{"compound": "baddeleyite-type hafnium dioxide", "system": "substitutional palladium on the hafnium site, total spin moment of 1 μB in the -1 charge state and 0 μB in the -2 charge state, with a metastable structure in the -1 charge state", "method": "r2SCAN + one-dimensional multiphonon theory with HSE06 coupling", "remark": "a lower electronic state was found; the carrier changes its orbital on the way; the host also self-traps holes; from an extrapolated curve; other routes probably dominate; near or past the s-wave limit, so it only shows fast capture; depends on where the coupling is taken; such values missed their lab check badly, and real capture can be far faster", "direct multiphonon hole capture cross-section at room temperature, charge state -2 [cm²]": 1.9e-13}
{"compound": "IGZO", "space_group": "#10", "system": "complex of an indium vacancy and substitutional lithium on the zinc site, ordered-cation cell, In site, coordination number 6 (O), d_avg = 2.19 Å, M = 3 μB (q = +1), M = 2 μB (q = 0)", "method": "DD-r2SCAN + one-dimensional multiphonon theory with HSE06 coupling", "remark": "the same atoms are lower as another defect; from an extrapolated curve; such values missed their lab check badly, and real capture can be far faster", "direct multiphonon hole capture cross-section at room temperature, charge state 0 [cm²]": 1.9e-14}
{"compound": "4H-silicon carbide", "space_group": "#186", "system": "substitutional rhenium on the silicon site, k configuration on the Si sublattice, M(q = +2) = 1 μ_B, M(q = +1) = 2 μ_B", "method": "r2SCAN + one-dimensional multiphonon theory with HSE06 coupling", "remark": "one charge would lose its carrier to a band; such values missed their lab check badly, and real capture can be far faster", "direct multiphonon hole capture cross-section at room temperature, charge state +1 [cm²]": 2.1e-20}
{"compound": "β-silicon nitride", "system": "complex of a nitrogen vacancy and substitutional magnesium on the silicon site, at the N site with 3 Si neighbors (average distance 1.73 Å), spin moment 0 μB in the +1 charge state and 1 μB in the 0 charge state", "method": "r2SCAN + one-dimensional multiphonon theory with HSE06 coupling", "remark": "a lower electronic state was found; one charge is never the lowest (negative U); the carrier changes its orbital on the way; other routes probably dominate; such values missed their lab check badly, and real capture can be far faster", "direct multiphonon hole capture cross-section at room temperature, charge state 0 [cm²]": 8.1e-18}
{"compound": "wurtzite gallium(III) nitride", "system": "complex of an interstitial hydrogen atom and a gallium vacancy, total magnetic moment 1 μB for q = -1 and 0 μB for q = -2", "method": "HSE06 + one-dimensional multiphonon theory", "remark": "from an extrapolated curve; other routes probably dominate; such values missed their lab check badly, and real capture can be far faster", "direct multiphonon hole capture cross-section at room temperature, charge state -2 [cm²]": 1.8e-19, "direct multiphonon hole capture cross-section at 150 K, charge state -2 [cm²]": 1e-19, "direct multiphonon hole capture cross-section at 450 K, charge state -2 [cm²]": 6e-19, "C_p (300 K, direct multiphonon capture, defect charge q = -2 before capture) [cm³/s]": 1.8e-12, "apparent activation energy E_σ for hole capture at charge -2, from the cross-section near 300 K [eV]": 0.05}
{"compound": "diamond cubic silicon", "space_group": "#227", "system": "complex of an interstitial hydrogen atom and a substitutional gold impurity, total magnetic moment 1 μB for q = +1 and 2 μB for q = 0", "method": "r2SCAN + one-dimensional multiphonon theory with HSE06 coupling", "remark": "the spin is unsure; the carrier changes its orbital on the way; from an extrapolated curve; such values missed their lab check badly, and real capture can be far faster", "direct multiphonon hole capture cross-section at room temperature, charge state 0 [cm²]": 2.6e-14}
{"compound": "low quartz (silicon dioxide)", "system": "interstitial potassium atom, total spin moment of 1 μB in the 0 charge state and 0 μB in the -1 charge state, with a metastable structure in the 0 charge state", "method": "r2SCAN + one-dimensional multiphonon theory with HSE06 coupling", "remark": "one charge is never the lowest (negative U); other routes probably dominate; such values missed their lab check badly, and real capture can be far faster", "direct multiphonon hole capture cross-section at room temperature, charge state -1 [cm²]": 2.1e-21}